Computed values

| Compound | Symmetry | Case | Method | Remark | Hole mass (harmonic mean over directions) [m_e] |
|---|---|---|---|---|---|
| BeHgS2 | R3m | +2.4% uniaxial strain along [0001] | DFT (PBE) | - | 0.336 |
| antiperovskite K$_{3}$AuO | - | - | DFT-LDA | doubtful | 1.887 |